Simulation summary

When the 48 Zn atoms in amorphous In-Zn mixed oxide with a molar In-to-Zn ratio of 1:2 (non-defective cell, melt-quench realization 6) is calculated with r2SCAN (remark: not checked against measurements; a learned potential made the glass), the site-to-site standard deviation of the initial-state zinc 1s core-level shift is 0.17 eV, the min. Zn 1s ΔE_B (initial state, vs. mean) is -0.27 eV and the highest Zn 1s binding energy shift from the atoms' average in the initial-state approximation is 0.37 eV.